First-principles data

## Ce-alloyed polar Pca2₁ ZrO$_{2}$ with Ce on 6.25% of cation sites, zero stress, one Zr$_{30}$Ce$_{2}$O$_{64}$ special quasirandom structure (SQS)
r2SCAN+rVV10 results
density: 6.100 g/cm³
effective polar phonon frequency: 297 cm-1

## (Lu, Nb)-codoped t-ZrO$_{2}$ (P42/nmc) with dopants on 6.25% and 6.25% of cation sites, respectively, zero stress, one Zr$_{28}$Lu$_{2}$Nb$_{2}$O$_{64}$ special quasirandom structure (SQS)
r2SCAN+rVV10 results
density: 6.344 g/cm³
effective polar phonon frequency: 217 cm-1

## Pca2_1 ZrO$_{2}$:(Al,Y) with 3.12% Al and 3.12% Y on the cation sublattice and 1.56% charge-compensating V_O on the O sublattice, zero stress, one Zr$_{30}$AlYO$_{63}$ special quasirandom structure (SQS)
r2SCAN+rVV10 results
density: 5.876 g/cm³
effective polar phonon frequency: 298 cm-1

## Ca and Zr co-doped wurtzite GaN (8.33% and 8.33% of cation sites, respectively), film orientation (0001), +2% biaxial strain, Ga$_{40}$Ca$_{4}$Zr$_{4}$N$_{48}$ simulation cell, one quasi-random structure
r2SCAN+rVV10 results
density: 5.574 g/cm³
effective polar phonon frequency (perpendicular to c): 496 cm-1
effective polar phonon frequency (along c): 451 cm-1

## Ce-alloyed polar Pca2₁ HfO$_{2}$ with Ce on 6.25% of cation sites, film orientation (001), -3% biaxial strain, Hf$_{30}$Ce$_{2}$O$_{64}$ simulation cell, one quasi-random structure
r2SCAN+rVV10 results
density: 10.698 g/cm³
effective polar phonon frequency: 328 cm-1

## monoclinic (P21/c) HfO2 with Be on 3.12% of the cation sites and compensating vacancies on 1.56% of the O sites, stress-free, one quasi-random Hf31BeO63 cell
r2SCAN+rVV10 results
density: 9.935 g/cm³
effective polar phonon frequency: 348 cm-1

## t-ZrO$_{2}$:Sc (P42/nmc) with 6.25% Sc on the cation sublattice and 1.56% charge-compensating V_O on the O sublattice, polar-phase (111) in-plane lattice, ε$_{∥}$ = -3%, this phase in its lowest-energy epitaxial orientation, single quasirandom Zr$_{30}$Sc$_{2}$O$_{63}$ supercell
r2SCAN+rVV10 results
remark: the tetragonal cell is distorted, and is tetragonal only on average
density: 5.871 g/cm³
effective polar phonon frequency: 277 cm-1

## polar orthorhombic (Pca21) Hf0.5Zr0.5O2 with Ca on 3.12% of the cation sites and compensating vacancies on 1.56% of the O sites, (001) film at -1% biaxial strain, one quasi-random Zr16Hf15CaO63 cell
r2SCAN+rVV10 results
density: 8.097 g/cm³
effective polar phonon frequency: 313 cm-1

## amorphous-phase Ti$_{42}$C$_{17}$N$_{41}$, non-spin-polarized
RPBE on rescaled r2SCAN cells results
remark: not checked against measurements; a learned potential made the glass
density: 4.15 g/cm³

## B-substituted wurtzite AlN (25% of all cation sites) with neighboring c-plane cation layers filled one by one, Al$_{36}$B$_{12}$N$_{48}$ supercell, cell shape and volume relaxed to zero stress
r2SCAN+rVV10 results
density: 3.140 g/cm³
effective polar phonon frequency (perpendicular to c): 709 cm-1
effective polar phonon frequency (along c): 674 cm-1

## Ta/N co-substituted polar orthorhombic HfO$_{2}$, Ta at 12.5% of the cation sublattice and N at 6.25% of the anion sublattice, zero stress, one Hf$_{28}$Ta$_{4}$O$_{60}$N$_{4}$ special quasirandom structure (SQS)
r2SCAN+rVV10 results
density: 10.637 g/cm³
effective polar phonon frequency: 313 cm-1

## tetragonal Ru$_{2}$Al$_{3}$ (I4/mmm), vacancies created by randomly removing Ru atoms, Ru-site fraction 30%, overall site fraction 12.0/100
GGA-PBEsol results
density: 5.60 g/cm³
volume change from the perfect crystal with as many sites (uncertain by 0.5 points or more): -2.1 %

## holmium-doped Hf$_{0.5}$Zr$_{0.5}$O$_{2}$ in the polar Pca2_1 phase, Ho on 6.25% of cation sites with compensating V_O on 1.56% of O sites, zero stress, one Hf$_{15}$Zr$_{15}$Ho$_{2}$O$_{63}$ special quasirandom structure (SQS)
r2SCAN+rVV10 results
density: 8.252 g/cm³
effective polar phonon frequency: 303 cm-1

## gadolinium-doped HfO$_{2}$ in the polar Pca2_1 phase, Gd on 12.5% of cation sites with compensating V_O on 3.12% of O sites, film orientation (001), 0% biaxial strain, Hf$_{28}$Gd$_{4}$O$_{62}$ simulation cell, one quasi-random structure
r2SCAN+rVV10 results
density: 10.081 g/cm³
effective polar phonon frequency: 290 cm-1

## Sn-doped polar orthorhombic (Pca2_1) ZrO$_{2}$ with Sn on 6.25% of the cation sites and uncompensated vacancies on 1.56% of the O sites, zero stress, one Zr$_{30}$Sn$_{2}$O$_{63}$ special quasirandom structure (SQS)
r2SCAN+rVV10 results
density: 6.082 g/cm³
effective polar phonon frequency: 299 cm-1

## P21/c monoclinic phase of HfO$_{2}$ with Y dopants at 6.25% of cation sites and charge-neutralizing O vacancies at 1.56% of sites, polar-phase (001) in-plane lattice, ε$_{∥}$ = -1%, this phase in its lowest-energy epitaxial orientation, single quasirandom Hf$_{30}$Y$_{2}$O$_{63}$ supercell
r2SCAN+rVV10 results
density: 9.993 g/cm³
effective polar phonon frequency: 352 cm-1